Calculated properties

Compound, Space group, Functional, Plasma frequency [eV], Rms Fermi velocity [×10⁵ m/s], Resistivity times mean free path [×10⁻¹⁶ Ω m²], Lowest plasma frequency [eV], Highest plasma frequency [eV], Resistivity times mean free path along best axis [×10⁻¹⁶ Ω m²]
Ta2VRh9, P4/mmm, r²SCAN, 5.07, 5.36, 10.9, 4.67, 5.26, 10.1
orthorhombic Sc₅Sn₂Sb₂, No. 64, r²SCAN, 1.71, 2.17, 42.1, 1.04, 1.99, 33.6
tetragonal Zr₆RuZn, No. 139, r²SCAN, 2.98, 3.17, 19.1, 2.45, 3.21, 16.6
tetragonal SrMgTiPt₂, No. 119, r²SCAN, 2.76, 2.84, 19.5, 2.35, 2.94, 17.1
rhombohedral Rb₃U₃GeSe₈, No. 166, r2SCAN+rVV10, 1.23, 2.58, 87.3, 0.02, 1.50, 58.2
orthorhombic CsTa₂S₄, No. 58, r2SCAN+rVV10, 2.26, 3.82, 37.1, 0.18, 2.85, 23.4
orthorhombic Ba₂SbSe₃, No. 71, r2SCAN+rVV10, 2.54, 6.55, 52.3, 0.26, 3.18, 34.1
tetragonal PdPt₉Zn₂, No. 123, r²SCAN, 4.59, 3.83, 9.82, 4.25, 4.75, 9.24